DFT results

Compound	Space group	Method	Result
GaAl2B2P5	R3m	GGA-PBEsol	computed smallest direct gap 0.821 eV
Cs2Hg3Pb2S8	P-1	mTASK	computed smallest direct gap 2.120 eV
RbMgAs3O6	R3	GGA-PBEsol	computed smallest direct gap 3.617 eV
Cd6SeTe5	P-4m2	HSE06	computed smallest direct gap 1.529 eV; hole effective mass m$_h$* harmonically averaged over directions 0.230 m_0